Calculated properties

| formula | space group | case | theory | remark | heat of formation [eV atom⁻¹] | experiment |
|---|---|---|---|---|---|---|
| Y4SbTe3S | Cm | - | PBEsol | - | -1.52 | - |
| Fe6Al2GaB6 | C2/m | - | PBEsol | - | -0.39 | - |
| beta-SnS | Cmcm | - | vdW-DF-C09 | - | -0.70 | SnS (Pnma): formation enthalpy = -100 kJ/mol (298 K) |
| ordered NbS0.5Se0.5Te | P3m1 | ordered, space group P3m1, 27% unlike pairs | HSE06+D3(BJ) | doubtful: it includes the strain energy of another functional's geometry | -0.78 | - |